Calculated properties

1. copper at the Σ5 (310)[001] symmetric tilt grain boundary in bcc tantalum, solute at the Ta site with the most free volume, 1 atom per 1.04 nm²: r²SCAN (remark: this method missed its lab check) E_seg vs. substitutional solute in bulk Ta (E_seg < 0: segregation favored) 0.96 eV